DFT results

Cu (111) in contact with YOF (0001) (rhombohedral oxyfluoride structure)
functional: r2SCAN+rVV10
remark: this method failed a lab check: a work of adhesion's change between two substrates
work of separation: 0.480 J/m²
work of adhesion (at most twice the metal's surface energy): 0.483 J/m²
contact angle: 138 degrees

P-4m2 Ga2AsP(100) [zincblende (110)] on F-43m BAs(110)
functional: r2SCAN+rVV10
work of separation: 1.33 J/m²
shortest distance across: 1.98 Å
interface dipole: -0.473 eV

La5Ga2Bi in I4/mcm, No. 140
functional: DFT (r2SCAN)
shear modulus: 22 GPa
Young's modulus: 56 GPa

tetragonal AgInS2 (101) covered by hexagonal Si3N4 (11-20)
functional: r2SCAN+rVV10 with HSE06 band edges
valence offset (film less substrate): -1.59 eV
conduction offset (film less substrate): 2.75 eV

interface of InxAl1−xAs (x = 0.5) with In0.5Al0.5As0.875Sb0.125 on InP(001)
functional: HSE06 + SOC
electron barrier from the first layer into the second: -0.00907 eV
hole barrier from the first layer into the second: -0.215 eV
theoretical first layer's gap: 1.43 eV
theoretical second layer's gap: 1.21 eV

tetragonal YPO4 (100) covered by rhombohedral KTbS2 (0001)
functional: r2SCAN+rVV10 with HSE06 band edges
remark: 4f levels left out
valence offset (film less substrate): 6.04 eV
conduction offset (film less substrate): 1.31 eV

MoTe2/HfS3 heterobilayer
functional: HSE06 with r2SCAN's spin-orbit shift
theoretical lower sheet's gap: 1.94 eV
theoretical upper sheet's gap: 1.37 eV

cubic TaC (100) grown on fcc Al (100)
functional: r2SCAN+rVV10
work of separation: 1.64 J/m²
shortest distance across: 2.28 Å
contact potential: -0.692 eV

In0.25Ga0.75P/Al0.875Ga0.125As on GaAs(001)
functional: HSE06 + SOC
electron barrier from the first layer into the second: -0.0641 eV
hole barrier from the first layer into the second: 0.110 eV
theoretical first layer's gap: 1.92 eV
theoretical second layer's gap: 1.96 eV

bcc Li (110) grown on orthorhombic NiSi (011), coincidence cell 4
functional: r2SCAN+rVV10
work of separation: 2.59 J/m²
shortest distance across: 2.48 Å
contact potential: -1.45 eV

hexagonal Tb (0001)/hexagonal GaN (0001)A contact
functional: r2SCAN+rVV10 with HSE06 band edges
remark: this method failed a lab check: a barrier's change between two metals on one substrate; 4f levels left out
electron barrier: 1.26 eV
hole barrier: 1.94 eV

rock-salt PaAs (100) grown on hexagonal CuAlO2 (10-10)
functional: r2SCAN+rVV10
remark: this method failed a lab check: work of separation
work of separation: 0.896 J/m²

tetragonal ZrO2 (100) grown on PbFCl-type CaHBr (001)
functional: r2SCAN+rVV10
work of separation: 0.317 J/m²
shortest distance across: 3.21 Å
interface dipole: 0.228 eV

cubic GaN (110) grown on cubic Si (110), coincidence cell 2
functional: r2SCAN+rVV10
work of separation: 2.48 J/m²
shortest distance across: 1.77 Å
interface dipole: -0.763 eV

hexagonal AlB2 (10-12)/zircon-type YVO4 (100) contact
functional: r2SCAN+rVV10 with HSE06 band edges
remark: this method failed a lab check: a barrier's change between two metals on one substrate
electron barrier: 0.440 eV
hole barrier: 4.01 eV

β-TeO3 (11-20) grown on tetragonal MnO2 (100)
functional: r2SCAN+rVV10
work of separation: 2.81 J/m²
shortest distance across: 1.86 Å
interface dipole: 1.29 eV

hexagonal WSe2 (0001) covered by monoclinic Ag2SiS3 (10-1)
functional: r2SCAN+rVV10 with HSE06 band edges
valence offset (film less substrate): -1.04 eV
conduction offset (film less substrate): 0.0549 eV

CsCl-type NdHg (111) grown on hexagonal Ru (10-11), coincidence cell 2
functional: r2SCAN+rVV10
work of separation: 3.35 J/m²
shortest distance across: 2.51 Å
contact potential: -2.35 eV

trigonal Nd2O2Se (0001) grown on tetragonal Li2CN2 (101)
functional: r2SCAN+rVV10
work of separation: 0.869 J/m²
shortest distance across: 1.86 Å
interface dipole: 0.527 eV

monoclinic Pt3Si (10-1) grown on cubic MgAu (110)
functional: r2SCAN+rVV10
work of separation: 2.67 J/m²
shortest distance across: 2.35 Å
contact potential: 1.10 eV

cubic ZrN (100) grown on cubic CaTe (100)
functional: r2SCAN+rVV10
remark: this method failed a lab check: work of separation
work of separation: 0.587 J/m²

Sc4HfN5 in Immm, No. 71
functional: DFT (r2SCAN)
magnetic moment: 0.00 μB per atom

interface of BaTiO3 with SrHfO3 on KNbO3(001)
functional: a dielectric-dependent hybrid + SOC
hole barrier from the first layer into the second: 0.756 eV
theoretical first layer's gap: 3.19 eV
theoretical second layer's gap: 6.32 eV

IrGe/Si (111)
functional: DFT (r2SCAN)
interface energy: -0.135 J/m²